{"compound": "InGaAlSb2As", "space_group": "Cc, #9", "method": "GW (G0W0@HSE06)", "calculated band gap [eV]": 1.33}